{"compound": "ZrCuSi", "space_group": "No. 62", "method": "vdW-DF3-opt2", "remark": "doubtful: it includes the strain energy of another functional's geometry", "E_f [eV atom⁻¹]": -0.7}
{"compound": "KIn2ClBr2", "space_group": "I4/mmm", "method": "DFT-PBEsol", "E_f [eV atom⁻¹]": -1.1}